Calculated properties

We ran r²SCAN on r²SCAN+rVV10 geometries on a surface Al atom (bonded to 8 Al, and to Si of the adsorbate; 0.1 Å above the adsorbate-free surface's top heavy atom; one of 2 alike) beside the adsorbed product of the step SiH2Cl* → SiH2* + Cl* (earlier: SiH2Cl2 dissociates at its bond to Cl) on pristine aluminum (111) substrate (adsorbed at an areal density of 0.91/nm²) (remark: the product may have lower forms) and found that its Bader charge of Al (ground state) is 0.49 e and its Bader charge of Al (with the core hole, counting its charge) is -1.23 e.
When gaseous CuCl(C2Me2) (name: (2-butyne)chlorocopper) is calculated with G0W0@ωB97X-D3(BJ)//ωB97X-D3(BJ) (remark: not checked against measurements), the binding energy of occupied level 7 (counted from the highest, with levels of like energy grouped) is 10.8 eV, the binding energy of occupied level 8 (counted from the highest, with levels of like energy grouped) is 10.9 eV, the binding energy of occupied level 9 (counted from the highest, with levels of like energy grouped) is 11.8 eV, the binding energy of occupied level 10 (counted from the highest, with levels of like energy grouped) is 12.6 eV, the binding energy of occupied level 11 (counted from the highest, with levels of like energy grouped) is 15.8 eV and the binding energy of occupied level 12 (counted from the highest, with levels of like energy grouped) is 16.1 eV.